r²SCAN+U gives B2GeMnO6 (space group R-3, no. 148) a G of 86 GPa and a Young's modulus of elasticity of 220 GPa.
r²SCAN+rVV10 predicts that AgMg2S4Sc (space group I4/mmm, no. 139) has a G of 44 GPa and a Young's modulus of elasticity of 112 GPa.
DFT-PBEsol gives Nb2C (space group P-3m1) a G of 66 GPa and a Young's modulus of elasticity of 182 GPa.
r²SCAN+U gives Li2TiO3 (space group Cmc21) a G of 35 GPa and a Young's modulus of elasticity of 90 GPa.